First-principles data

orthorhombic BaY2NiO5 (Immm), (100) surface plane, slab thickness = 3.7 Å by GGA-PBEsol (remark: not the ground state) -> electron affinity χ 2.56 eV
monoclinic Ba5SnS6 (C2/m), (010) surface plane, slab thickness = 19.9 Å by r²SCAN -> electron affinity χ 1.05 eV